Simulation summary

Formula; System; Functional; Remark; Shortest Cl(adsorbate)-Ti(surface) bond length [angstrom]; Shortest O(adsorbate)-Ti(surface) bond length [angstrom]; Shortest Mo(adsorbate)-O(surface) bond length [angstrom]; Largest adsorption-induced change in Mo-Cl bond length [angstrom]; Largest adsorption-induced change in Mo-O bond length [angstrom]
MoO2Cl2 adsorbed on fluorinated anatase TiO2(001), with 4.7 terminal F per nm²; coverage 0.78 per nm², intact; r2SCAN+rVV10; the real surface's reconstruction is left out; 2.51; 2.00; 1.97; 0.224; 0.100